Compound	System	Theory	Remark	Result
the reaction HCHO* → CH2* + O* on Ru(0001) precovered with 1.3 hfac per nm²	1.59 nm² cell, hfac: hexafluoroacetylacetonate	harmonic transition-state theory on RPBE//rev-vdW-DF2	-	log10(k1/s⁻¹), forward step, T = 200 °C 4.0; log10(k1/s⁻¹), forward step, T = 300 °C 5.6; log10(k1/s⁻¹), forward step, T = 400 °C 6.8; log10 of the reverse reaction rate per site in s⁻¹ at unit coverages and 300 °C -5.5
the reaction HCOOH* → CHOH* + O* on Rh(111) precovered with 9.9 F per nm²	1.01 nm² cell	harmonic transition-state theory on rev-vdW-DF2	this method missed its lab check on clean surfaces' barriers; the barrier may be too high, as the path starts above the reactants' lowest state; only an estimate, as no saddle converged	log10(k1/s⁻¹), forward step, T = 200 °C -15.3; log10(k1/s⁻¹), forward step, T = 300 °C -10.4; log10(k1/s⁻¹), forward step, T = 400 °C -7.0; log10 of the reverse reaction rate per site in s⁻¹ at unit coverages and 300 °C -2.2; log10 of the reactive sticking probability at 300 °C, assuming no blocking by the layer -15.5